GGA-PBEsol predicts that a neutral vanadium vacancy (Vac(V)) in ZrVPt6 (space group P4/mmm) (32 atoms/cell) has an electronic DOS in a window of about ±0.4 eV centered on the Fermi energy of 0.745 states/eV per atom, a spin polarization P close to the Fermi level of 29.16 %, a total magnetic moment per cell of 1.353 μ_B and a largest atomic spin magnetic moment of 0.794 μ_B.
TPSS predicts that Zn substituting for Ni (6-fold site) in Ti4Ni7Ge6 (space group Im-3m) (1 in 14) has an electronic DOS in a window of about ±0.4 eV centered on the Fermi energy of 0.866 states/eV per atom.
GGA-PBEsol predicts that P substituting for As in YFe4As2 (space group P42/mnm) (1 in 8) (remark: doubtful) has an electronic DOS in a window of about ±0.4 eV centered on the Fermi energy of 0.999 states/eV per atom, a spin polarization P close to the Fermi level of -2.81 %, a total magnetic moment per cell of 4.839 μ_B and a largest atomic spin magnetic moment of 1.393 μ_B.
r²SCAN gives As substituting for Bi in CsKPb2Bi2 (space group Cm) (1 in 12) an electronic DOS in a window of about ±0.4 eV centered on the Fermi energy of 0.093 states/eV per atom.
r²SCAN+rVV10 predicts that LuScNi2Ga4 (space group Amm2) has an electronic DOS in a window of about ±0.4 eV centered on the Fermi energy of 0.373 states/eV per atom.
SCAN+rVV10 gives a germanium atom occupying an aluminum lattice site (Ge(Al)) in VMnFeAl (space group F-43m) (substituted fraction x = 1/8) (remark: doubtful) an electronic DOS in a window of about ±0.4 eV centered on the Fermi energy of 0.559 states/eV per atom, a spin polarization P close to the Fermi level of -93.94 %, a total magnetic moment per cell of 6.999 μ_B and a largest atomic spin magnetic moment of 1.258 μ_B.
HSE gives a zinc atom occupying an aluminum lattice site (Zn(Al)) in HfRuCoAl (space group F-43m) (substituted fraction x = 1/8) an electronic DOS in a window of about ±0.4 eV centered on the Fermi energy of 0.223 states/eV per atom.
SOGGA predicts that a cobalt atom occupying a platinum lattice site (Co(Pt)) (next to 4 Cu and 8 Pt) in Pt6CuSb (space group P4/mmm) (substituted fraction x = 1/24) has an electronic DOS in a window of about ±0.4 eV centered on the Fermi energy of 0.764 states/eV per atom, a spin polarization P close to the Fermi level of -10.62 % and a largest atomic spin magnetic moment of 2.015 μ_B.
r²SCAN+SOC predicts that HfZrCN (space group P3m1) has an electronic DOS in a window of about ±0.4 eV centered on the Fermi energy of 0.221 states/eV per atom.
GGA-PBEsol predicts that Ti2Mo6CN3 (space group C2) has an electronic DOS in a window of about ±0.4 eV centered on the Fermi energy of 0.481 states/eV per atom.
HSEsol gives CaZn11 (space group I41/amd) an electronic DOS in a window of about ±0.4 eV centered on the Fermi energy of 0.164 states/eV per atom.
mBEEF gives a neutral Rh-on-Cu antisite (4-fold site) in Rh3Cu3S8 (space group R-3m) (28-atom cell) an electronic DOS in a window of about ±0.4 eV centered on the Fermi energy of 0.527 states/eV per atom.
HSE12s gives TiTaAl2 (space group P4/mmm) an electronic DOS in a window of about ±0.4 eV centered on the Fermi energy of 0.459 states/eV per atom.
GGA-PBEsol predicts that neutral interstitial nickel (Ni(i)) in HfNiAl5 (space group P4/mmm) (28 atoms/cell) has an electronic DOS in a window of about ±0.4 eV centered on the Fermi energy of 0.389 states/eV per atom.
r²SCAN predicts that an aluminum atom occupying a silicon lattice site (Al(Si)) (site 4 of 5) in Sn5Ge2Si5 (space group Pm) (doped with 10% aluminum) has an electronic DOS in a window of about ±0.4 eV centered on the Fermi energy of 0.148 states/eV per atom.
SOGGA gives MgLi3 (space group Pm-3m) an electronic DOS in a window of about ±0.4 eV centered on the Fermi energy of 0.431 states/eV per atom.